Computed values

## zircon-type HfSiO$_{4}$, complex formed by a F-for-O substitution and a missing O atom, charge -1, atom: Hf with 6 O at 2.09 to 2.31 Å and 1 F at 2.21 Å, 2.2 Å from the defect
HSE06 ΔSCF on r²SCAN geometries results
remark: such values missed their lab check, which had only other elements; the frozen core may make Hf's shifts 10 to 20% too large
E$_{B}$(Hf 4f) − E$_{B}$(Hf 4f, perfect crystal): -1.03 eV

## tetragonal GeO$_{2}$, Mo-for-Ge substitution, charge 0, spin 1, about D2h symmetry, nucleus: Mo with 6 O at 1.97 to 1.99 Å, part of the defect and with the most spin
r²SCAN on HSE06 geometries results
net unpaired spin inside the atomic Voronoi polyhedron: 1.541 electrons

## 3C-SiC, complex formed by an Al-for-Si substitution and a C-on-Si antisite, 3C polytype, charge 0, spin 1/2, about Cs symmetry, nucleus: Si with 4 C at 1.86 to 1.94 Å, 1.94 Å from the atom with the most spin, mean of 2 alike
HSE results
remark: the isotropic part lacks core polarization
²⁹Si isotropic hf coupling (A$_{xx}$ + A$_{yy}$ + A$_{zz}$)/3: 24.6 MHz
anisotropic HF interaction constant b for ²⁹Si (defined by A∥ = a + 2b): -1.36 MHz

## theta-Al$_{2}$O$_{3}$, complex formed by a N-for-O substitution and a missing Al atom, charge -3, spin 1/2, on the Al site with 4 O at a mean 1.77 Å and the O site with 3 Al at a mean 1.83 Å, about Cs symmetry, nucleus: Al with 4 O at 1.75 to 1.78 Å, 4.25 Å from the atom with the most spin
DD-PBE0 on HSE06 geometries results
aluminum-27 nuclear quadrupole coupling eQV_zz/h: 5.15 MHz
net unpaired spin inside the atomic Voronoi polyhedron: 0.002 electrons

## hexagonal Co (space group P6$_{3}$/mmc), stretched along [0001], otherwise unconstrained
GGA-PBEsol results
remark: past the first instability in PBEsol
total magnetisation of a 2-atom cell strained 27.5% in tension: 3.5 μB
total magnetisation of a 2-atom cell strained 30% in tension: 3.51 μB
total magnetisation of a 2-atom cell strained 32.5% in tension: 3.52 μB
total magnetisation of a 2-atom cell strained 35% in tension: 3.53 μB

## Ge(110) covered by 1 ML H (one per top Ge atom), etch step (*Ge)(*GeH)2GeBr + Br2(g) → (*Ge)(*GeH)GeBr2 + *GeHBr (Br2 breaking the Ge-Ge chain bond), in-plane supercell area: 1.36 nm2
r²SCAN+rVV10 results
remark: a ligand bridges two atoms, which the equation doesn't show; other bonds change too
ΔE$_{ZPE}$ for the reaction, from isolated reactants to product: 0.01 eV

## cubic Y$_{2}$O$_{3}$ (space group Ia$\bar{3}$), complex formed by an Al-for-Y substitution and a N-for-O substitution, charge -1, C1 symmetry, local vibrational mode: the only one found about its light atoms
r²SCAN results
remark: its lab check passed, but had no case like this; may lie within the host's longitudinal optical band
isotopic shift in harmonic frequency on replacing the defect's ¹⁴N with ¹⁵N: -3.2 cm-1

## hexagonal VSi$_{2}$ (space group P6$_{2}$22), unsupported nanowire of diameter 0.95 nm with its axis along [0001], made, 36 atoms per unit cell, composition V$_{12}$Si$_{24}$
RPBE on rescaled r²SCAN geometries results
maximum atomic magnetic moment: 2.04 μB
min. on-site moment μ$_{min}$ (negative if antiparallel to μ$_{max}$): -1.36 μB
net total of the atom-resolved magnetic moments (36-atom cell): 2.14 μB

## monoclinic ZnGaInO$_{4}$ (space group P2/m), complex formed by a Sn-for-Ga substitution and a Zn-on-Ga antisite, ordered cation arrangement, net magnetization 1 μB (q = +1), 0 μB (q = 0)
HISS results
remark: such barriers missed their lab check, and real ones can be far lower
classical barrier to electron trapping by the defect in charge state +1, from configuration-coordinate curves: 0.69 eV

## near-interface H interstitial in Al$_{2}$O$_{3}$/Ge(001), 0.9 Å into the amorphous Al2O3 from interface 1, the upper (001) face of Ge against Al2O3, bonded to 1 O at charge +1, bonded to 1 O at charge -1
TASK results
remark: one site in one model; one charge is only metastable; includes a wider rearrangement of the stack; the H stays a proton, with its electrons on the stack's own atoms; the same calculation in HSE06 missed its lab check
(0/-1) charge transition level above the Ge VBM: -0.09 eV

## O vacancy in amorphous In–W–O with a cation ratio In:W of 5:1, avg. over sites
HSE06 (relaxed in HSE06) results
remark: a learned potential made the glass; not checked against measurements
lowest vacancy hopping barrier for a single hop in the +2 charge state: 0.63 eV

## amorphous SiO$_{2}$ surface with OH at an areal density of 4.1 nm⁻², O atom (in a molecule with no bond to the surface; bonded to C; accepting 2 H bonds from O) of intact adsorbed HCHO, 0.69 nm⁻² coverage
r²SCAN on r²SCAN+rVV10 geometries results
remark: one small patch, and a learned potential made the glass; the surface is metastable, as it has a lower form; at best metastable, as a reacted form is lower; less sure, as electrons probably drifted into a level that the hole pulls down
Bader charge of O with the core hole (hole charge included): -0.66 e
ΔN$_{Bader}$ of the adsorbate (core-hole state minus ground state, overestimates charge transfer): 0.25

## the gas-phase oxidative addition Rh(hfac)(CO)2 + HI → RhH(hfac)I(CO)2, hfac: hexafluoroacetylacetonate
transition-state theory with Eckart tunneling on r²SCAN-D4//ωB97X-D3(BJ) results
remark: the same calculation in ωB97M-V missed its lab check on rates; may be far slower at low pressure
log10 k$_{HPL}$ at 100 °C (k in cm³/molecule/s): -16.8
log10 k$_{HPL}$ at 200 °C (k in cm³/molecule/s): -16.2
log10 k$_{HPL}$ at 300 °C (k in cm³/molecule/s): -15.8
log10 k$_{HPL}$ at 400 °C (k in cm³/molecule/s): -15.4

## SnSSe/SnS$_{2}$ heterobilayer (SnSSe on top, ordered S-Sn-Se from the bottom) at the midpoint between the AbC AcB and AbC BaC stackings, sites labeled bottom to top, uppercase for anions and lowercase for cations, strained to the same lattice parameter
HSE06-D3(BJ) on r²SCAN+rVV10 geometries results
remark: not checked against measurements; sensitive to the layer spacing, which this method didn't relax
E$_{tot}$ − E$_{tot}$(AbC AcB stacking): 24.86 meV per unit cell

## beta-Ga$_{2}$O$_{3}$, complex formed by a Mg-for-Ga substitution and a Si-for-Ga substitution, q = 0, 6-fold and 4-fold coordinated Ga sites, host Ga–O bond lengths 1.94–2.07 Å and 1.84–1.87 Å, respectively
r²SCAN results
remark: such values missed their lab check
O 1s E$_{B}$(defective) − E$_{B}$(pristine) in the initial-state picture for an atom 3.1 Å from the defect centre: -0.76 eV
O 1s E$_{B}$(defective) − E$_{B}$(pristine) in the initial-state picture for an atom 3.2 Å from the defect centre: -0.50 eV
O 1s E$_{B}$(defective) − E$_{B}$(pristine) in the initial-state picture for an atom 3.6 Å from the defect centre: -0.58 eV

## bulk InSb (F-43m) in which 6.25% of the antimony sites are occupied by sulfur (impurity density 9.0×10²⁰ cm⁻³), neutral dopants in a periodic supercell, lattice constants fixed at the undoped r2SCAN+rVV10 values, without SOC
HSE06 on r²SCAN geometries results
remark: this method missed its lab check
absorption-edge blueshift of the pristine host in the rigid-band approximation (RBA) at equivalent electron doping: 1.222 eV
optical effective mass of the undoped host in the rigid-band approximation at the same electron concentration: 0.201 m_0
unscreened intraband plasma energy ħω_p of the dopant-free host with the Fermi level rigidly shifted to the same electron density: 2.49 eV

## hexagonal Os (space group P6$_{3}$/mmc), C hopping between interstitial positions
r²SCAN+rVV10 on rescaled r²SCAN geometries results
remark: the same calculation in r2SCAN missed its lab check on diffusivities
diffusion barrier along [001] without ZPE correction: 1.41 eV
activation energy for migration parallel to [001] including r2SCAN zero-point energy: 1.40 eV

## Pca2₁ ZrO$_{2}$ with Ba on 6.25% and Ta on 12.5% of the cation sites, unstressed, disorder represented by a single Zr$_{26}$Ta$_{4}$Ba$_{2}$O$_{64}$ quasirandom cell
r²SCAN results
remark: not checked against measurements
computed E$_{gap}$ (counting any defect levels): 3.6 eV

## H/Ru(0001) (1 ML, fcc hollow), I atom (in a molecule with no bond to the surface; bonded to Hf; one of 4 alike) of intact adsorbed HfI4, 0.99 nm⁻² coverage
PBEsol ΔSCF on r²SCAN+rVV10 geometries results
remark: its lab check passed, but had no case like this; a charge-transfer final state, so the main line may lie higher
I 3d5/2 binding energy (referenced to the Fermi level, calibrated to one measured line): 620.08 eV

## diamond cubic Si (space group Fd$\bar{3}$m), complex formed by a substitutional Au dopant and a substitutional B dopant, μ$_{tot}$(q = 0) = 2 μB, μ$_{tot}$(q = -1) = 3 μB
DD-r²SCAN results
remark: the spin is unsure; the pair isn't bound at some charges; such barriers missed their lab check, and real ones can be far lower
classical barrier to electron trapping by the defect in charge state 0, from configuration-coordinate curves: 0.78 eV
ΔE$_{b}$ for e⁻ capture (Marcus), initial charge state 0: 0.80 eV
E$_{b}$ (Marcus), hole capture, q = -1: 0.61 eV

## 3-atom Re cluster on bare distorted cubic TaN(100), lowest-energy structure found, unreacted with the surface
GGA-PBEsol results
remark: the same calculation in r2SCAN+rVV10 missed its lab check; rests on an intact structure that is metastable against reacting with the surface; a soft, vacancy-free slab, unlike the real crystal
binding energy per atom relative to isolated adatoms (positive = bound): 1.18 eV
energy cost of splitting off one atom as an isolated adatom: 1.91 eV
formation energy per atom relative to the bulk metal: 2.62 eV
E$_{b}$/n relative to isolated gas-phase atoms (positive = bound): 6.17 eV

## diamond(111) with one H on each top C atom, etch step (*C)3CH + HCl(g) → (*C)2CHCl + *CH (HCl breaking the C-C back bond), lateral cell size: 0.88 nm²
RPBE//r²SCAN+rVV10 results
remark: not checked against measurements
pre-reaction adsorption energy (negative = favorable): 0.04 eV

## amorphous indium zinc oxide with an atomic In:Zn ratio of 5:1, In atom (neighbours O at 2.03, 2.18, 2.22, 2.24, 2.24 and 2.32 Å; nearest metal In at 3.19 Å; 2.56 Å from the defect) at interstitial H (charge +1; as a hydroxyl; nearest metals Zn at 2.5 Å, In at 2.6 Å, In at 2.7 Å, In at 2.9 Å and In at 3.1 Å)
HSE06 on r²SCAN geometries results
remark: such values missed their lab check, which had only other elements; a learned potential made the glass
¹¹⁵In quadrupole coupling C_Q (eQV_zz/h): -260 MHz
η$_{Q}$: 0.16

## wurtzite ZnO (space group P6$_{3}$mc), complex formed by a Ga-for-Zn substitution and a missing O atom, total magnetic moment 0 μB for q = +3 and 1 μB for q = +2, metastable configuration at q = +2
DD-r²SCAN results
remark: one charge is never the lowest (negative U); the pair isn't bound at some charges; from an extrapolated curve; such barriers missed their lab check, and real ones can be far lower
classical barrier to electron trapping by the defect in charge state +3, from configuration-coordinate curves: 0.00 eV
ΔE$_{b}$ for e⁻ capture (Marcus), initial charge state +3: 0.00 eV
E$_{b}$ (Marcus), hole capture, q = +2: 0.29 eV

## (111)-oriented bixbyite In$_{2}$O$_{3}$ with a clean surface, ligand transfer O* + PCl3 → O-PCl2* + Cl*, which hands Cl to a top In atom (originally bonded to 5 O), in-plane supercell area: 1.78 nm2
r²SCAN+rVV10 results
net Bader charge on the reacting In atom at the saddle point: 1.93 e
net Bader charge on the reacting O atom at the saddle point: -1.21 e
net Bader charge on the reacting P atom at the saddle point: 1.48 e
net Bader charge on the reacting Cl atom at the saddle point: -0.54 e

## monoclinic HfO2 (space group P21/c), Nb on Hf's site next to a vacancy of O, charge -1, spin 1, on the O site with 4 Hf at a mean 2.20 Å, about C1 symmetry, nucleus: O with 2 Hf at 2.00 to 2.07 Å and 1 Nb at 2.14 Å, 2.14 Å from the atom with the most spin
r²SCAN on HSE06 geometries results
remark: in a test radical the isotropic part was over 25% off the all-electron value
¹⁷O isotropic hyperfine coupling constant: -1.84 MHz
electron–nuclear dipolar coupling constant T for ¹⁷O (A∥ = A$_{iso}$ + 2T): -1.84 MHz

## reaction SiH$_{2}$Cl$_{2}$* → SiH$_{2}$Cl* + Cl* on Ni-terminated δ-Ni$_{2}$Si(100) (axes b < a < c) precovered with 2.9 PF$_{3}$ per nm², periodic surface cell of 1.05 square nanometres
harmonic transition-state theory on optB88-vdW//rev-vdW-DF2 results
remark: the same calculation in rev-vdW-DF2 missed its lab check on clean surfaces' barriers; the layer rearranges into a higher form than its reference, and a lower one may exist; it may split as it lands; the barrier may be too low, as DFT didn't follow the whole path
log10(k$_{1}$/s⁻¹), forward step, T = 200 °C: 6.7
log10(k$_{1}$/s⁻¹), forward step, T = 300 °C: 7.8
log10(k$_{1}$/s⁻¹), forward step, T = 400 °C: 8.5

## gas-phase dissociation SeMePh → SeMe + Ph
r²SCAN-D4//ωB97X-D3(BJ) results
remark: not checked against measurements
bond cleavage energy at 0 K: 2.98 eV

## Ca-doped SrTiO$_{3}$ perovskite (4 Ca replacing Sr per 8 f.u.), (111) layer commensurately strained to SrRuO$_{3}$, single SQS realization, P1 space group
r²SCAN+rVV10 results
remark: not checked against measurements
mean strontium–ligand distance: 2.693 Å
min. Sr bond length: 2.473 Å
CN_eff(Sr): 10.3
max. Sr displacement from ideal site: 0.16 Å
mean calcium–ligand distance: 2.523 Å
min. Ca bond length: 2.360 Å

## ZrHfO$_{4}$ (space group Pc), complex formed by a F-for-O substitution and a N-for-O substitution, polar orthorhombic phase, Hf and Zr in alternate (001) planes, charge +1, spin 1/2, on the O site with 1 Hf and 2 Zr at a mean 2.11 Å and the O site with 2 Hf and 1 Zr at a mean 2.11 Å, about C1 symmetry, nucleus: Hf with 1 N at 2.11 Å and 6 O at 2.12 to 2.23 Å, 2.11 Å from the atom with the most spin
r²SCAN on HSE06 geometries results
remark: this charge is never the stable one; the isotropic part lacks core polarization
isotropic hyperfine coupling constant of ¹⁷⁷Hf: -28.6 MHz
dipolar ¹⁷⁷Hf hyperfine coupling constant T (A∥ = a$_{iso}$ + 2T): 0.62 MHz

## clean GaP(110), reaction H2Se(g) → SeH* + H* (dissociative adsorption; SeH goes to the Ga atom and H to the P atom) at two bonded surface atoms (bare Ga and bare P), 1.25 nm² cell
r²SCAN+rVV10 results
remark: charges from the smooth valence density
net Bader charge on the gas-derived atoms at the transition state: -0.13 e
net Bader charge on the gas-derived atoms with the products adsorbed: -0.81 e

## Si$_{3}$N$_{4}$(10$\bar{1}$0) (β phase, NH$_{2}$: 4.5 nm⁻², NH: 4.5 nm⁻²), surface N atom (bonded to 2 H and Si, and to Al of the adsorbate; donating 2 H bonds to N; 0.1 Å above the adsorbate-free surface's top heavy atom) beside intact adsorbed AlMe2Cl, 0.76 nm⁻² coverage
PBEsol ΔSCF on r²SCAN+rVV10 geometries results
remark: its lab check passed, but had no case like this
binding energy E$_{b}$ of the nitrogen 1s level with respect to the vacuum level of the surface without adsorbates (calibrated to one measured line): 403.02 eV
N 1s binding energy shift relative to the substrate peak: 1.54 eV